Crystal  Symmetry  System  Method  Remark  Result
Ag4TeS7  P1, triclinic  +3.6% isotropic strain within the (001) plane  PBEsol  -  total energy per atom referenced to zero strain 10.80 meV atom⁻¹; mean in-plane stress (negative in compression) 1.726 GPa
ZrSi2CGe2  Imm2, orthorhombic  +1.5% isotropic strain within the (100) plane  r2SCAN  doubtful  total energy per atom referenced to zero strain 4.777 meV atom⁻¹
L21 AlCo2Mn  -  +1.6% isotropic strain within the (001) plane  HSE06  doubtful  total energy per atom referenced to zero strain 2.209 meV atom⁻¹; mean in-plane stress (negative in compression) 2.302 GPa
Al3PAs2  Imm2, orthorhombic  +3% equibiaxial strain in (001), other strain components zero  GFN1-xTB (tight binding)  -  total energy per atom referenced to zero strain 16.60 meV atom⁻¹; mean in-plane stress (negative in compression) 3.827 GPa
In2GaAsSb2  P3m1  +0.75% biaxial strain in the (0001) plane  r2SCAN  -  total energy per atom referenced to zero strain 1.156 meV atom⁻¹; mean in-plane stress (negative in compression) 0.789 GPa
CaO  -  -1% isotropic strain within the (110) plane  r2SCAN  -  total energy per atom referenced to zero strain 2.448 meV atom⁻¹; mean in-plane stress (negative in compression) -2.598 GPa
Al3CuP2Se2  P-4m2, tetragonal  -1% isotropic strain within the (001) plane  PBEsol  -  total energy per atom referenced to zero strain 1.387 meV atom⁻¹; mean in-plane stress (negative in compression) -1.075 GPa
rock-salt ZnO  Fm-3m, cubic  uniaxially strained by +1.5% along [001]  PBEsol  -  total energy per atom referenced to zero strain 0.717 meV atom⁻¹; uniaxial stress (tension positive) 2.017 GPa
GaCuC4N4  P-43m, cubic  +1.5% axial strain along [111] at fixed cross-section  PBEsol  -  total energy per atom referenced to zero strain 0.912 meV atom⁻¹; uniaxial stress (tension positive) 1.003 GPa
NbAsP  C2/m, monoclinic  shear strain of +2.4% between the [001] and [010] directions  r2SCAN  -  total energy per atom referenced to zero strain 3.280 meV atom⁻¹; tangential stress 2.552 GPa
Al2S3  C2/m, monoclinic  -3% equibiaxial strain in (001), other strain components zero  MACE-MPA-0+D3(BJ) (machine-learned potential)  -  total energy per atom referenced to zero strain 17.55 meV atom⁻¹; mean in-plane stress (negative in compression) -4.581 GPa
ZnCd5SeS3Te2  Cm, monoclinic  -3% equibiaxial strain in (010), other strain components zero  r2SCAN  -  total energy per atom referenced to zero strain 19.46 meV atom⁻¹; mean in-plane stress (negative in compression) -3.928 GPa
SnCdCuAgSeS3  P1, triclinic  +3% isotropic strain within the (010) plane  r2SCAN+D3(BJ)-ATM  -  total energy per atom referenced to zero strain 8.897 meV atom⁻¹; mean in-plane stress (negative in compression) 2.032 GPa
Cd3MgS3Se  P3m1, trigonal  +2.4% isotropic strain within the (0001) plane  r2SCAN  -  total energy per atom referenced to zero strain 8.103 meV atom⁻¹; mean in-plane stress (negative in compression) 2.071 GPa
zinc-blende HgTe  -  +2.4% isotropic strain within the (001) plane  Stillinger-Weber (force field)  -  total energy per atom referenced to zero strain 5.597 meV atom⁻¹; mean in-plane stress (negative in compression) 1.091 GPa
4H-SiC  P63mc, hexagonal  +1.5% isotropic strain within the (10-10) plane  AM05  -  total energy per atom referenced to zero strain 7.684 meV atom⁻¹; mean in-plane stress (negative in compression) 7.651 GPa